Task: estimate the DFT-PBEsol result for a neutral In-on-Sb antisite in In3GaAs3Sb (P1) (32-atom cell, from the pure elements).
Answer: formation energy 1.27 eV

Task: estimate the DFT-HSE06 result for substitutional antimony on the tellurium site (Sb_{Te}) (site 2 of 2) in Cd3S4Te2Zn3 (P3m1) (1 in 8).
Answer: theoretical gap between filled and empty levels 0.000 eV

Q: What does optB88-vdW give for a neutral indium vacancy defect (Vac_{In}) in CoIn2O4 (cobalt indate) (Fd-3m) (28-atom cell, from the pure elements) (remark: doubtful: it includes the strain energy of another functional's geometry)?
A: The formation energy is 3.13 eV.

Q: What does MACE-MPA-0 (machine-learned potential) give for Co8In(001) surface (I4/mmm) (7.1 Å film)?
A: The surface energy is 2.16 J/m2.

Q: What does DFT-PBEsol give for the (100) face of Pr2CuO4 (praseodymium cuprate) (I4/mmm) (9.8 Å film)?
A: The work function is 3.24 eV.

Q: What does r2SCAN+rVV10 give for Co3Nb2Sn(10-10) surface (P6_3/mmc) (8.6 Å film)?
A: The surface energy is 2.96 J/m2.

Q: What does MACE-MPA-0 (machine-learned potential) give for HgP2 (P6_3/mmc)?
A: The volume is 25.1 Å³/atom.

Task: estimate the DFT-r2SCAN result for Cu2PdY3(101) surface (P4/mmm) (9.8 Å film).
Answer: density of states within about 0.2 eV of the Fermi level 0.873 states/eV per atom

Q: What does DFT-r2SCAN give for neutral zinc on the magnesium site (Zn_{Mg}) in CdMgO3Zn (P6_3mc) (48-atom cell, from the pure elements)?
A: The formation energy is 2.43 eV.

Task: estimate the r2SCAN+rVV10 result for substitutional palladium on the gold site (Pd_{Au}) (site 2 of 4) in AgAu9In2 (P4/mmm) (1 in 18).
Answer: density of states within about 0.4 eV of the Fermi level 0.297 states/eV per atom

Q: What does BEEF-vdW give for an isolated sheet of AsP (R-3m) (1 layer) (remark: doubtful)?
A: The electron affinity is 3.87 eV.

Q: What does DFT-HSE06 give for Ge4Pd2Sc3 (C2/m)?
A: The density of states within about 0.4 eV of the Fermi level is 0.287 states/eV per atom.

Q: What does rVV10 give for a neutral At interstitial in AlSeAt (C2/m) (36-atom cell)?
A: The largest shift of a host atom is 1.218 Å.

Task: estimate the DFT-r2SCAN result for substitutional palladium on the tantalum site (Pd_{Ta}) in Ta2O5 (tantala) (Cmmm) (12.5% Pd).
Answer: lattice constant a 3.859 Å, lattice constant b 12.92 Å, lattice constant c 3.848 Å, mean distance from the doped site to its 6 nearest neighbours 1.963 Å and change in volume per atom -0.555 %

Task: estimate the DFT-r2SCAN result for In substituting for Zn in SrAgZnSi2 (I-4m2) (1 in 5).
Answer: substitution energy 0.31 eV

Task: estimate the DFT-PBEsol result for CaSiO3 (Cmcm).
Answer: formation energy -2.87 eV/atom
Experiment gives CaSiO3 (wollastonite, P-1) a formation enthalpy of -390.6 kcal/mol (298 K).